DFT results

We ran WC on La₅Tl₃ (I4/mcm) and found that its electronic density of states near the Fermi level (within about 0.4 eV) is 1.175 states/eV per atom. When L10 AuCu (P4/mmm) is calculated with HSE06, the electronic density of states near the Fermi level (within about 0.4 eV) is 0.220 states/eV per atom. We ran PBEsol on Hg substituting for Zn in LaPt4Zn (Cmmm) (1 in 6) and found that its electronic density of states near the Fermi level (within about 0.4 eV) is 0.429 states/eV per atom. When vanadium replacing Ti in δ′-Ti₂N (25% V doping) is calculated with PBEsol, the electronic density of states near the Fermi level (within about 0.4 eV) is 0.562 states/eV per atom.